{"formula": "hexagonal GdAgSi", "sg": "P-62m, #189", "xc": "r²SCAN", "C11 [GPa]": 148, "C12 [GPa]": 51.2, "C13 [GPa]": 64.2, "C33 [GPa]": 162, "C44 [GPa]": 68.6}
{"formula": "monoclinic CrSbO5", "sg": "C2/c, #15", "xc": "r2SCAN+U", "C11 [GPa]": 75.2, "C12 [GPa]": 60.0, "C13 [GPa]": 34.7, "C22 [GPa]": 123, "C23 [GPa]": 38.5, "C33 [GPa]": 197}
{"formula": "monoclinic Sr4NiRh2C5", "sg": "C2/m, #12", "xc": "r²SCAN", "C44 [GPa]": 30.7, "C55 [GPa]": 62.4, "C66 [GPa]": 15.5, "C15 [GPa]": -12.1, "C25 [GPa]": 0.7, "C35 [GPa]": -18.3}
{"formula": "monoclinic Li2PbMg3O6", "sg": "C2/m, #12", "xc": "r²SCAN", "C11 [GPa]": 256, "C12 [GPa]": 64.7, "C13 [GPa]": 51.9, "C22 [GPa]": 264, "C23 [GPa]": 58.8, "C33 [GPa]": 297}
{"formula": "gittinsite (CaZrSi2O7)", "xc": "r²SCAN", "C46 [GPa]": 23.2}
{"formula": "orthorhombic La2FeSbO7", "sg": "Imma, #74", "xc": "r2SCAN+U", "C44 [GPa]": 82.8, "C55 [GPa]": 92.1, "C66 [GPa]": 75.6}
{"formula": "Nb3MnB7", "sg": "Cmcm", "xc": "r²SCAN", "C11 [GPa]": 533, "C12 [GPa]": 141, "C13 [GPa]": 148, "C22 [GPa]": 550, "C23 [GPa]": 144, "C33 [GPa]": 552}
{"formula": "LaTi2Ni2", "sg": "I4/mmm", "xc": "r²SCAN", "C11 [GPa]": 164, "C12 [GPa]": 87.0, "C13 [GPa]": 72.8, "C33 [GPa]": 120, "C44 [GPa]": 25.5, "C66 [GPa]": 54.1}